Simulation summary

## cubic titanium monoarsenide (TiAs) in Fm-3m, No. 225
PET-MAD-S 1.6 (machine-learned potential) results
longitudinal speed of sound in a polycrystal: 5.928 km/s
transverse speed of sound in a polycrystal: 3.500 km/s
elastic Debye temperature: 445.9 K